Compound	Case	Functional	Remark	Common logarithm of the preexponential factor A in s⁻¹ (T = 900 °C, zero-point contribution included)
hydrogenated amorphous silicon carbonitride (SiCN:H) with 39% H (modelled as Si36N22C28H54)	reaction Si-C + CH3OH → Si-OCH3 + H-C of one molecule with one Si-C bond, at one 1.89 Å bond picked as typical, with the attacked Si bonded to 3 N and 1 C, and the leaving C to 2 H and 2 Si at angles of 107°, 110° and 115° to the bond	transition-state theory on r²SCAN+rVV10	not checked against measurements; the glass is a bond-switching model; no tunnelling or back reaction	11.7
porous organosilicate glass (SiCOH) with two methyl groups to three Si (modelled as Si27C18O45H54)	reaction Si-O + NH3 → Si-NH2 + H-O of one molecule with one Si-O bond, at one 1.63 Å bond picked as typical, with the attacked Si bonded to 4 O, and the leaving O to 2 Si at an angle of 137° to the bond	transition-state theory on r²SCAN+rVV10	not checked against measurements; the glass is a bond-switching model; rough, as the saddle's unstable mode wasn't resolved; no tunnelling or back reaction	12.0